DFT results

hydroxylated α-cristobalite SiO₂(101) (single silanols, 4.9 OH/nm²), band of the O-H stretch of weakly hydrogen-bonded OH bonded to Si (the lower in wavenumber of 2 such; one mode per cell) at the reacting site before the step O-SiMe3* + AlMe2(OiPr) → O-AlMe(OiPr)* + SiMe4 (earlier: SiMe3(NMe2) binds at O-H and loses NMe2 as HNMe2), cell covering 1.6 square nanometres by r²SCAN+rVV10 (remark: such values missed their lab check in r2SCAN+rVV10) => ω_harm 3695 cm^-1, harmonic freq. (deuterated, H → D) 2691 cm^-1